| crystal | space group | system | method | remark | result |
|---|---|---|---|---|---|
| MgZr6Bi2 | P-62m | (10-10) surface, 20.2 Å film | DFT-PBEsol | - | WF 3.65 eV |
| Mg2Zn3S4Se | I-4m2 | - | DFT-PBEsol | - | lowest zone-center optical phonon frequency (negative if imaginary) 53.24 cm^-1 |
| HfTeHI | R3m | two-dimensional crystal, 1 monolayer | HISS+SOC | doubtful | valence band maximum below the vacuum level 4.54 eV |
| FeMoO4Cl | P4/nmm | two-dimensional crystal, 1 monolayer | HSE03 | not the ground state | net magnetization 0.71 μB per atom |
| (010)-oriented MoSi3C4 surface | Cm | slab thickness = 6.1 Å | MS-PBEl | - | WF 4.34 eV |
| KNa2YCl6 | R3 | O substituting for Cl (site 1 of 2), 1 in 18 | DFT-PBEsol | - | net spin magnetisation per cell 1 Bohr magnetons; maximum spin magnetic moment on a single atom 0.816 Bohr magnetons |
| HfZr2O | Pnna | neutral O vacancy defect (Vac_O), vs. pure elements, 32 atoms/cell | r²SCAN+D3(BJ) | - | formation energy 6.10 eV |
| LuCu2O4 | I41/a | neutral Cu vacancy defect (Vac_Cu), 28 atoms per supercell | PBEsol+DMFT | - | maximum dynamically screened moment of a d shell in the paramagnetic state 0.540 Bohr magnetons; max. instantaneous d moment 0.874 Bohr magnetons |